Calculated properties

Q: What does r²SCAN+rVV10 give for a single Cu adatom on the Nb(110) surface?
A: The nearest-neighbour distance to Nb at the saddle point for the most facile hop is 2.52 Å, the adatom height at the transition state of the easiest hop, relative to the clean surface's outermost atom is 1.97 Å, the Bader charge at the saddle point of the lowest-barrier hop is -0.46 e and the magnitude of the Hirshfeld atomic spin population N↑ − N↓ of the adatom at the easiest hop's saddle point is 0.00 μB.

Task: estimate the r²SCAN+rVV10 result for an isolated Cu atom adsorbed on W(110) covered by two pseudomorphic Nb overlayers (remark: the added element's arrangement is assumed).
Answer: nearest Nb neighbor distance at the minimum-energy binding site 2.57 Å, h_ad at the global-minimum site (zero at the clean surface's outermost atom) 1.98 Å, Bader charge at the most stable site -0.42 e and absolute Hirshfeld spin moment of the adatom at its most stable site 0.00 μB